First-principles data

AlScN2 in C2/m (-3% biaxial strain in the (100) plane) was studied in SevenNet-l3i5 (machine-learned potential), where its energy relative to the unstrained structure equals 29.71 meV atom⁻¹ and its average in-plane stress (σ$_{xx}$ + σ$_{yy}$)/2 (tensile > 0) equals -16.39 GPa. Zn$_{2}$Sn$_{2}$As$_{3}$Sb in C2 (ε$_{biax}$ = -2.4% in the (001) plane) was studied in DFT (PBEsol), where its energy relative to the unstrained structure equals 9.567 meV atom⁻¹ and its average in-plane stress (σ$_{xx}$ + σ$_{yy}$)/2 (tensile > 0) equals -2.467 GPa. Within CHGNet 0.3.0 (machine-learned potential), PtCoO$_{2}$ in R$\bar{3}$m ([0001]–[11$\bar{2}$0] shear strain: +1.5%) is found to have an energy relative to the unstrained structure of 0.260 meV atom⁻¹ and a shear stress of 0.520 GPa. Within SevenNet-0 (machine-learned potential), geversite (platinum diantimonide) (ε$_{biax}$ = -0.75% in the (001) plane) is found to have an energy relative to the unstrained structure of 0.919 meV atom⁻¹ and an average in-plane stress (σ$_{xx}$ + σ$_{yy}$)/2 (tensile > 0) of -0.842 GPa. tetragonal barium molybdate (ε$_{biax}$ = +1.5% in the (001) plane) was studied in DFT (PBEsol), where its energy relative to the unstrained structure equals 2.319 meV atom⁻¹ and its average in-plane stress (σ$_{xx}$ + σ$_{yy}$)/2 (tensile > 0) equals 1.480 GPa. MgCdZn$_{2}$O$_{4}$ in Cmmm ([010]–[001] shear strain: +1.5%) was studied in SevenNet-0 (machine-learned potential), where its energy relative to the unstrained structure equals 0.265 meV atom⁻¹ and its shear stress equals 0.538 GPa. Ga$_{5}$PAs$_{4}$ in I$\bar{4}$m2 (ε$_{biax}$ = -1.6% in the (001) plane) was studied in GFN1-xTB (tight binding), where its energy relative to the unstrained structure equals 3.571 meV atom⁻¹ and its average in-plane stress (σ$_{xx}$ + σ$_{yy}$)/2 (tensile > 0) equals -1.525 GPa. Within DFT (PBEsol), YSH in P6$_{3}$/mmc (ε$_{biax}$ = -2% in the (11$\bar{2}$0) plane) is found to have an energy relative to the unstrained structure of 8.350 meV atom⁻¹ and an average in-plane stress (σ$_{xx}$ + σ$_{yy}$)/2 (tensile > 0) of -4.744 GPa.